Q: What does r2SCAN give for Y2Mg4C3Se (space group P21/c)?
A: The volume is 18.9 Å³/atom.